Calculated properties

Rh8Co (space group I4/mmm), at 6 GPa
functional: PBEsol+DMFT
calculated E_gap: 0.00 eV

Hf₂ZrCo₃ intermetallic (space group P4/mmm, tetragonal)
functional: HSEsol
average DOS within approximately ±0.2 eV of the Fermi level: 0.325 states/eV per atom
degree of spin polarisation around E_F: 55.74 %
max. atomic spin moment m_s: 1.604 μB

Ga₃Sc₂In₂N₇ (gallium scandium indium nitride) (space group I4/mmm, tetragonal)
functional: PET-OMat-S (machine-learned potential)
mean atomic volume: 11.4 Å^3/atom

Mg₂SnS₄ (magnesium tin sulfide) (space group I4̄2m, tetragonal)
functional: HSE06
c33: 42.52 GPa
c44: 23.86 GPa
Voigt-Reuss-Hill Poisson ratio ν_VRH: 0.299
longitudinal wave speed c_L in a polycrystal: 4.243 km/s
speed of sound (shear waves, polycrystal): 2.271 km/s
Debye temperature derived from elastic moduli: 256.6 K

LiLuBaS₂Te (space group Cmcm, orthorhombic)
functional: r2SCAN
calculated E_gap: 1.45 eV

HfTiVSe₆ (hafnium titanium vanadium selenide) (space group Cm, monoclinic), under uniaxial strain of -3% in the [010] direction
functional: BEEF-vdW
mean atomic volume: 24.3 Å^3/atom

AgCN (space group R3m, rhombohedral), -0.5% equibiaxial strain in (112̄0)
functional: rev-vdW-DF2
harmonic mean of the directional hole effective masses: 1.483 mₑ
strain energy per atom: 0.664 meV/atom
mean in-plane stress (negative in compression): -1.090 GPa

Cr4NiGaS8 (space group F-43m)
functional: r2SCAN
remark: doubtful: the run may have ended in a false, metastable or unconverged electronic or spin state; without LO-TO splitting
maximum zone-center phonon frequency (no LO-TO splitting): 559 cm-1